antifluorite lithia by r²SCAN -> mean static permittivity 6.7, mean polar phonon 92 meV, mean phonon 57 meV [expt.: static permittivity 6 (at 7-15 GHz, before irradiation, microwave cavity perturbation)]
palmierite-type tribarium phosphate by r²SCAN -> isochoric specific heat at 298 K 0.385 J/(g K)